DFT results

| formula | symmetry | case | method | remark | average inverse relaxation time for phonon-defect scattering at 2 THz (force-constant change ΔK only) [ns⁻¹] | average inverse relaxation time for phonon-defect scattering at 3 THz (force-constant change ΔK only) [ns⁻¹] | average inverse relaxation time for phonon-defect scattering at 4 THz (force-constant change ΔK only) [ns⁻¹] | average inverse relaxation time for phonon-defect scattering at 6 THz (force-constant change ΔK only) [ns⁻¹] | average inverse relaxation time for phonon-defect scattering at 8 THz (force-constant change ΔK only) [ns⁻¹] | average inverse relaxation time for phonon-defect scattering at 12 THz (force-constant change ΔK only) [ns⁻¹] |
|---|---|---|---|---|---|---|---|---|---|---|
| 4H-carborundum | P63mc | hydrogen interstitial, 4H polytype, charge -1, no free-carrier scattering, 1e20 defects/cm³ | PBEsol (partly with r2SCAN force constants) + T-matrix and Boltzmann transport | the same calculation in r2SCAN missed its lab check on dopants that give free carriers; the defect's scattering is probably a little low | 0.13 | 0.71 | 2.7 | 47 | 110 | 31 |